r2SCAN run on amorphous InGaZnO4 (cooled at 3 K/ps), O atom (bonded to 1 In, 2 Ga and 1 Zn at 1.88 to 2.41 Å), defect-free, quenched sample 8 (remark: such values missed their lab check; a learned potential made the glass) finished: ¹⁷O quadrupole coupling constant (C_Q) = 4.17 MHz, ηQ = 0.31